Crystal; Space group; Method; Volume [A^3/atom]
orthorhombic CaAgIn; Pnma, No. 62; DFT-r2SCAN; 25
orthorhombic La2RuSi; Amm2, No. 38; DFT-r2SCAN; 25
monoclinic MgIrSn3; C2/m, No. 12; DFT-r2SCAN; 23
hexagonal Y2Co17; P63/mmc, No. 194; DFT-r2SCAN; 13
Nb12PdIn3; Pmmm; DFT-r2SCAN; 18
triclinic Fe2CrSe4; P-1, No. 2; DFT-r2SCAN; 20
monoclinic TlAgMgCl4; P21/m, No. 11; r2SCAN+rVV10; 26
trigonal YSc3C2Se2; P3m1, No. 156; DFT-r2SCAN; 17
monoclinic TiNbZn; C2/m, No. 12; DFT-r2SCAN; 16
tetragonal CeZrGe2O8; I-4m2, No. 119; DFT-r2SCAN; 13
monoclinic Tl2AuAsSe4; C2, No. 5; r2SCAN+rVV10; 29
C9H6O4; P21/c; r2SCAN+rVV10; 9
tetragonal TlCu2AlTe4; I-42m, No. 121; r2SCAN+rVV10; 29
Sc3RhZn3Ge2; P-62m; DFT-r2SCAN; 17
orthorhombic Ti2PdZn3; Cmmm, No. 65; DFT-r2SCAN; 15
rhombohedral Li8CeS6; R-3, No. 148; DFT-r2SCAN; 17
monoclinic LiLaMg11; C2/m, No. 12; DFT-r2SCAN; 24
monoclinic CaMg3Pt; P21/m, No. 11; DFT-r2SCAN; 23
trigonal K3Ag2SnCl9; P-3m1, No. 164; r2SCAN+rVV10; 28
Cu4TeSe3; Pmn21; DFT-r2SCAN; 21
Bi2MnF11; C2/c; r2SCAN+U; 15
monoclinic Ba2SiTe2Se2; P21/m, No. 11; r2SCAN+rVV10; 33
hexagonal YSc2Ga6; P6/mmm, No. 191; DFT-r2SCAN; 19
monoclinic Ca3Co3(AsO4)4; P21/c, No. 14; r2SCAN+U; 13